Compound & System & Method & Remark & Result \\
\hline
H/InN(0001) & reaction H2O(g) + H* → OH* + H2(g) (exchange with a surface group; the molecule's H atom bonds to the surface group's H atom, and the rest of the molecule stays on the surface) at a surface In atom, H-covered to 0.75 monolayer, 1.30 nm² periodic surface cell & r²SCAN+rVV10 & - & ZPE(TS) − ZPE(adsorbed state) -0.10 eV; zero-point vibrational contribution to the energy of the activated complex, relative to the separated reactants 0.00 eV; change in the pre-reaction adsorption energy on including ZPE 0.10 eV; zero-point energy correction to the reaction energy from the separated reactants to the separated products -0.10 eV \\
bare InP(110) & etch step XeF2(g) → 2 F (each on 1 In) + Xe (near the surface, with no covalent bond to it) (XeF2 breaking its Xe-F bond), 1.47 nm² cell & r²SCAN+rVV10 & - & ΔE_ZPE for the barrier measured from the adsorbed state -0.03 eV; zero-point contribution to the energy of the transition state above the separated reactants -0.03 eV; ZPE contribution to the adsorption energy of the unreacted adsorbed state 0 eV; zero-point correction to ΔEr, infinitely separated reactants to product -0.01 eV \\
amorphous SiO2 with a surface OH density of 4.1 nm⁻² & reaction O-H* + O-Ti(OEt)3* → (O)2Ti(OEt)2* + EtOH (later ligand exchange; following O-H* + Ti(OEt)4 → O-Ti(OEt)3* + EtOH; the grafted Ti is bonded to one O of the surface), computational cell spanning 1.45 nm^2 & r²SCAN+rVV10 & one patch of a glass that a learned potential made & ZPE correction to the activation barrier -0.09 eV \\
(2×1)-reconstructed Si0.5Ge0.5(100) surface with each dimer atom terminated by one chlorine atom & etch step (*Si)2SiCl2 + Cl2(g) → (*Si)SiCl3 + *SiCl (Cl2 breaking the Si-Si back bond; once the site has reacted with 1 Cl2), initial coordination shell of Si: two Cl at 2.04 and 2.06 Å, two Si at 2.33 and 2.33 Å, rupture of the 2.33 Å bond, supercell area 1.22 nm² & r²SCAN+rVV10 & includes the strain of a crowded layer; one random arrangement of the alloy & zero-point vibrational energy (ZPVE) correction to the barrier height from the adsorbed state -0.01 eV; zero-point energy difference, transition state minus isolated reactants 0.00 eV; ZPE(adsorbed reactant state) − ZPE(separated reactants) 0.01 eV; zero-point term in the energy of reaction, referenced to the separated reactants 0.04 eV \\
H-covered Si(001)-2×1, strained by −1.5% in its plane & reaction H* + H* → H2(g) (recombinative desorption; both atoms leave one Si atom) with both atoms from the first of two neighbouring top atoms that aren't dimerised (SiH-H and SiH-H), 2.29 nm² cell & r²SCAN+rVV10 & - & zero-point energy correction to the activation energy -0.06 eV \\
a-Si3N4 surface model with 4.3 NH2 sites and 4.3 NH sites per nm² & etch step (*N)SiF3 + HF(g) + NH3(g) → *NH + NH3(g) + SiF4(g) (HF breaking the last Si-N back bond, with NH3 as the proton's relay; once the site has reacted with 2 HF), Si center with bond distances of 1.58, 1.58 and 1.58 Å to F and 1.67 Å to N before reaction, 1.67 Å bond cleaved, 1.16 nm² simulation cell & r²SCAN+rVV10 & one patch of a glass that a learned potential made; one site of one small amorphous model; the surface is metastable, as it has a lower form & zero-point correction to the activation barrier (from an intermediate) -0.12 eV; zero-point energy difference, transition state minus isolated reactants 0.12 eV; change in zero-point energy on co-adsorption of the two molecules before they react 0.14 eV \\
bare C-type (bixbyite) In2O3(111) & etch step Cl2(g) → Cl (on 1 In and 1 O) + Cl (on 2 In), with the surface's In-O parted (Cl2 breaking its Cl-Cl bond), lateral cell size: 1.78 nm² & r²SCAN+rVV10 & - & zero-point vibrational energy (ZPVE) correction to the barrier height from the adsorbed state 0.00 eV; zero-point energy difference, transition state minus isolated reactants 0.02 eV; ZPE(adsorbed reactant state) − ZPE(separated reactants) 0.02 eV; zero-point term in the energy of reaction, referenced to the separated reactants 0.03 eV \\
β-ZrF4 (-111) surface & ligand transfer F* + SOCl2 → Cl* + SOFCl, which hands Cl to a top Zr atom (originally bonded to 6 F), in-plane supercell area: 1.80 nm2 & r²SCAN+rVV10 & - & ΔE_ZPE for the barrier measured from the adsorbed state -0.02 eV; zero-point contribution to the energy of the transition state above the separated reactants 0.02 eV; ZPE contribution to the adsorption energy of the unreacted adsorbed state 0.03 eV; zero-point energy correction to the reaction energy, from separated reactants to separated products 0.01 eV \\